DFT results

Task: estimate the PET-OMat-S (machine-learned potential) result for ordered Ga0.5Al0.5N(11-20) surface (P3m1) (t_film = 7.9 Å).
Answer: specific surface energy 1.95 J/m^2